* Mn2FeAl [P4/mmm]: HSE (remark: doubtful: it relaxed to a cell whose proportions differ from the given one's by over 8%) total magnetic moment per atom 2.7 μB/atom
* GeIn2Ni3 [P6/mmm, No. 191], using the Ni3In2Sn cell parameters: LDA total magnetic moment per atom 0.0 μB/atom
* As2Co2O7 [C2/m, No. 12], pressurized to 15 GPa: PBEsol+SOC total magnetic moment per atom 0.5 μB/atom
* F6NbV [I4/mmm, No. 139], (001) biaxial strain, ε = +3%: GGA-PBEsol total magnetic moment per atom 0.0 μB/atom
* Ni3Sn-type Mn3Sn: r²SCAN total magnetic moment per atom 2.8 μB/atom
* CoO [R3m, No. 160]: LDA total magnetic moment per atom 0.0 μB/atom
* Al8CoFeHf2 [I4/mmm, No. 139]: MS0 total magnetic moment per atom 0.1 μB/atom
* CuF2 [Cmce, No. 64]: r²SCAN+D3(BJ) total magnetic moment per atom 0.3 μB/atom